Simulation summary

compound	space group	functional	result
ZrCo2GaAl4 (116) surface	I4/mmm, tetragonal	r²SCAN	work function 4.2 eV
Pd2SbAs2P	Pca21	r²SCAN	shear modulus 49 GPa; Young's modulus 127 GPa